First-principles data

crystal, system, functional, remark, result
SiO2 on Si0.75Ge0.25(001) strained to Si, Si atom (bonded to 3 Si at 2.32 to 2.36 Å and 1 Ge at 2.40 Å; 3.9 Å from the defect's centre; 6.3 Å into the Si0.75Ge0.25 from the interface) at a Ge vacancy (charge 0; 6.3 Å into the Si0.75Ge0.25 from the interface) in a stack, r2SCAN ΔSCF on HSE06 geometries, atoms' shifts narrowly missed their lab check; one small model of the interface; the alloy is an ordered stand-in; the frozen core made Si's shifts 12% too large in test molecules, ΔE_B(Si 2p) with respect to the mean E_B inside the Si₀.₇₅Ge₀.₂₅ without the defect -0.27 eV
reaction NiCp(NO)* + O* → Ni(NO)* + cyclo[CH(O)CHCHCHCH]* on Ni(111), -, harmonic transition-state theory on rev-vdW-DF2, "this method missed its lab check on barriers; the barrier may be too low, as DFT didn't follow the whole path; only an estimate, as no saddle converged", base-10 logarithm of the per-site forward rate constant in s⁻¹ at 200 °C and unit coverages -8.7; base-10 logarithm of the per-site forward rate constant in s⁻¹ at 300 °C and unit coverages -4.9; base-10 logarithm of the per-site forward rate constant in s⁻¹ at 400 °C and unit coverages -2.2